formula & case & theory & remark & result \\
\hline
clean TiN (100) facet & reaction Zr(NMe2)4 → C8H23N4Zr* + H* (by C-H scission, with the H going to the surface's N; Zr(NMe2)4 = tetrakis(dimethylamido)zirconium), 1.16 nm² cell & r²SCAN+rVV10 & - & H-N distance at the transition state (a bond that the reaction forms) 1.18 Å; C-H distance at the transition state (a bond that the reaction breaks) 1.47 Å; lower bound on the transition state's imaginary frequency 708 cm-1 \\
amorphous Si3N4 with 4.3 NH2 and 4.3 NH per nm² & reaction N-H* + SiMe2(NMe2)2 → N-SiMe2(NMe2)* + HNMe2 (SiMe2(NMe2)2 = bis(dimethylamino)dimethylsilane), 1.16 nm² cell & r²SCAN+rVV10 & one patch of a glass that a learned potential made; the slab has a lower form & H-N distance at the transition state (a bond that the reaction forms) 1.07 Å; Si-N distance at the transition state (a bond that the reaction forms) 2.45 Å; N-H distance at the transition state (a bond that the reaction breaks) 1.69 Å; Si-N distance at the transition state (a bond that the reaction breaks) 1.91 Å; lower bound on the transition state's imaginary frequency 146 cm-1; zero-point correction to the transition-state energy (relative to the separated reactants) 0.07 eV \\
α-cristobalite SiO2(101) with 4.9 single silanols per nm² & reaction O-H* + Hf(NEtMe)4 → O-Hf(NEtMe)3* + HNEtMe (first ligand exchange), 1.63 nm² cell & r²SCAN+rVV10 & - & H-N distance at the transition state (a bond that the reaction forms) 1.48 Å; Hf-O distance at the transition state (a bond that the reaction forms) 2.87 Å; O-H distance at the transition state (a bond that the reaction breaks) 1.08 Å; Hf-N distance at the transition state (a bond that the reaction breaks) 2.12 Å; lower bound on the transition state's imaginary frequency 47 cm-1 \\